Within PET-OMat-S (machine-learned potential), a neutral Np vacancy in NpSi2 in C2/c (24-atom cell, Si-rich) is found to have an energy of formation of 1.96 eV.

Neutral indium on the strontium site in orthorhombic SrAgIn$_{2}$ in Cmcm, #63 (relative to the pure elements, supercell of 32 atoms) was studied in HSE (remark: doubtful: it includes the strain energy of another functional's geometry), where its energy of formation equals 1.52 eV.

A neutral Sn-on-Pd antisite (site 2 of 2) in Pd3Sn in I4/mmm (32-atom cell, Pd-rich) was studied in r²SCAN, where its energy of formation equals 3.25 eV.

A neutral arsenic-site vacancy in triclinic AuSiAs in P1, #1 (relative to the pure elements, supercell of 36 atoms) was studied in SevenNet-l3i5 (machine-learned potential), where its energy of formation equals 1.56 eV.

A neutral zinc-site vacancy in triclinic LaZnGa$_{3}$ in P-1, #2 (relative to the pure elements, supercell of 30 atoms) was studied in GGA-PBEsol, where its energy of formation equals 0.62 eV.

A neutral Ba vacancy in BaNbNiAs2 in I-4m2 (25-atom cell, from the pure elements) was studied in HSE (remark: doubtful: it includes the strain energy of another functional's geometry), where its energy of formation equals 2.09 eV.

Within r²SCAN, a neutral barium-site vacancy in hexagonal Ba$_{3}$AlN$_{3}$ in P6$_{3}$/m, #176 (relative to the pure elements, supercell of 42 atoms) is found to have an energy of formation of 4.82 eV.

Within PET-OMat-S (machine-learned potential), neutral platinum on the tin site in half-Heusler MgPtSn (relative to the pure elements, supercell of 24 atoms) is found to have an energy of formation of 1.11 eV.